First-principles data

hydroxylated α-cristobalite SiO2(101) (single silanols, 4.9 OH/nm²), band of the Si-O stretch of OH bonded to Si (mixed with the bend of OH bonded to Si; motion of the slab's own bonds; the lower in wavenumber of 2 such; one mode per cell) at the reacting site before the step O-MoCl4* + H2O → O-MoCl3(OH)* + HCl (earlier: MoCl5 binds at O-H and loses Cl as HCl), supercell cross-section 1.6 nm² by DFT (PBEsol) (remark: such values missed their lab check in r2SCAN+rVV10) -> harmonic normal-mode frequency 898 1/cm
orthorhombic Hf0.5Zr0.5O2(100) on amorphous SiO2, Zr atom (bonded to 1 N at 1.95 Å and 6 O at 2.12 to 2.37 Å; bonded to the added N; 1.5 Å into the orthorhombic Hf0.5Zr0.5O2 from the interface) at an O vacancy with added N (charge -1; 0.8 Å into the orthorhombic Hf0.5Zr0.5O2 from the interface) in a stack by HSE06 hybrid DFT (remark: one small model of the interface; the alloy is an ordered stand-in) -> net charge on Zr from ground-state IAO population analysis 1.43 e
a Ga vacancy near the interface of SiO2 on the polar faces of GaN, 1.2 Å into the GaN from interface 2, the N face, (000-1), of GaN against SiO2, at a site bonded to 4 N by r2SCAN meta-GGA (remark: one site in one model; a metastable level in HSE06; the defect moves or rebonds away from this site; includes a wider rearrangement of the stack; not converged with the cell's size; the same calculation in HSE06 missed its lab check) -> thermodynamic charge transition level ε(0/-1) referenced to the GaN valence band maximum 1.69 eV, thermodynamic charge transition level ε(0/-2) referenced to the GaN valence band maximum 1.52 eV
amorphous Ta3N5, reaction Ta-N + NH3 → Ta-NH2 + H-N of one molecule with one Ta-N bond, at one 2.04 Å bond picked as typical, with the attacked Ta bonded to 6 N, and the leaving N to 4 Ta at angles of 99°, 112° and 127° to the bond by r2SCAN on r2SCAN+rVV10 geometries (remark: barely checked against measurements; a learned potential made the glass; other bonds change too; probably about 0.2 eV too low, to judge by coupled cluster on molecules; the search is unsure in glasses with a metal; the attacked bond doesn't fully break) -> saddle-point energy (isolated molecule + pristine glass taken as zero) 3.19 eV
amorphous 2:1:2 indium-gallium-zinc oxide, Zn atom (bonded to 4 O; 2.28 Å from the defect) at interstitial H (charge +1; as a hydroxyl; nearest metals Zn at 2.3 Å, Ga at 2.5 Å, Zn at 2.5 Å, In at 2.7 Å and Ga at 2.9 Å) by r2SCAN meta-GGA (remark: not checked against measurements; a learned potential made the glass; without the cell's charged background, about 0.2 eV higher per unit of positive charge; with the core hole its sign may differ) -> initial-state Zn 1s core-level binding energy shift relative to the Zn average in the defect-free film -0.13 eV, Zn 1s binding energy shift in the initial-state approximation, relative to the same atom without the defect 0.02 eV
zinc-blende gallium monoarsenide, Mg_Ga-Li_i associate, charge 0, atom: Li with 4 As at 2.48 to 2.51 Å, 1 Mg at 2.89 Å and 5 Ga at 2.89 to 2.92 Å, part of the defect by HSE06 ΔSCF on r2SCAN geometries (remark: such values missed their lab check, which had only other elements; one k-point can split like atoms by about 0.3 eV) -> ΔE_B(Li 1s) relative to Li_Ga (q = -2) 2.76 eV
amorphous In-Zn-O with In:Zn = 1:5, O atom (bonded to 1 In and 3 Zn; to 1 In and 4 Zn without the defect; 3.25 Å from the defect) at an O vacancy holding one H (charge -1; as H on metal; the missing O was bonded to 1 In and 3 Zn; nearest metals Zn at 1.9 Å, Zn at 2.0 Å, Zn at 2.1 Å, In at 2.6 Å and Zn at 3.1 Å) by r2SCAN meta-GGA (remark: not checked against measurements; a learned potential made the glass; metals trap two of the electrons, and in HSE06 such forms are almost never as stable as charge +1; without the cell's charged background, about 0.2 eV higher per unit of positive charge; with the core hole its sign may differ) -> initial-state O 1s core-level binding energy shift relative to the O average in the defect-free film 0.28 eV, O 1s binding energy shift in the initial-state approximation, relative to the same atom without the defect -0.04 eV
a single Co adatom on two layers of pseudomorphic Co on Rh(111) by transition-state theory on r2SCAN+rVV10 with PBEsol's prefactor (remark: not checked against measurements; a lower route may have been missed; it's partly embedded in the top layer; the added element's arrangement is assumed) -> k_hop per path along the easiest direction (T = 25 °C) 7.4e+07 s⁻¹, k_hop per path along the easiest direction (T = 100 °C) 7.4e+08 s⁻¹, k_hop per path along the easiest direction (T = 250 °C) 1e+10 s⁻¹, k_hop per path along the easiest direction (T = 400 °C) 4.3e+10 s⁻¹
amorphous 1:4:1 indium-gallium-zinc oxide, O atom (bonded to 1 In and 2 Ga; 3.73 Å from the defect) at interstitial H (charge +1; as a hydroxyl; nearest metals Ga at 2.4 Å, Ga at 2.6 Å, In at 2.6 Å, Zn at 2.8 Å and In at 3.3 Å) by HSE06 on r2SCAN geometries (remark: such values missed their lab check; a learned potential made the glass; includes a lasting rearrangement of the glass) -> NQCC C_Q for ¹⁷O 6.13 MHz
polar orthorhombic (Pca21) HfO2 with Mg on 3.12% of the cation sites and W on 3.12% of the cation sites, stress-free, one quasi-random Hf30MgWO64 cell by r2SCAN+rVV10 -> mean Mg charge state from Bader partitioning, positive for electron loss 1.78 e, mean Hf charge state from Bader partitioning, positive for electron loss 2.73 e, mean W charge state from Bader partitioning, positive for electron loss 3.14 e, mean O charge state from Bader partitioning, positive for electron loss -1.36 e
otherwise hydrogen-terminated Si(110) surface, reaction SiH2Cl2(g) → SiH2Cl* + Cl* (dissociative adsorption) at two top atoms that face each other across a trough (bare Si and bare Si), periodic surface cell, 1.25 nm² by rev-vdW-DF2//r2SCAN+rVV10 (remark: r2SCAN+rVV10 missed its lab check on barriers; a lower path may exist) -> energy barrier measured from the adsorbed state 0.17 eV, E_TS relative to separated reactants -0.13 eV, reverse reaction barrier 2.22 eV, effective energy barrier (largest climb from any state to any later state on the path) 0.17 eV
wurtzite AlN co-doped with Zn (16.7% of cation sites) and Si (16.7% of cation sites), Al32Zn8Si8N48 SQS (one configuration), (0001) film strained biaxially by 0%, homogeneous +P to -P or reverse switching through the layered hexagonal structure by r2SCAN+rVV10 (remark: this method missed its lab check; real films switch at far lower fields) -> intrinsic coercive field from the maximum slope of the switching path, forward 41.9 MV/cm, intrinsic E_c from the steepest slope of the path (backward) 42.5 MV/cm